First-principles data

CdSn₃Te₄ (Pm-3m, cubic) was studied in HSE06 (remark: doubtful: it includes the strain energy of another functional's geometry), where its ΔH_mix relative to SnTe (Fm-3m) and CdTe (Fm-3m) equals -4.161 meV/atom.